DFT results

cubic W (Pm-3n), A15 structure, in tension along [111], other stresses relaxed; RPBE; true axial stress σt under 30% tensile strain: 27.9 GPa; true axial stress σt under 32.5% tensile strain: 28.3 GPa; true axial stress σt under 35% tensile strain: 28.5 GPa; true axial stress σt under 37.5% tensile strain: 28.4 GPa; true axial stress σt under 40% tensile strain: 28.0 GPa; true axial stress σt under 42.5% tensile strain: 27.5 GPa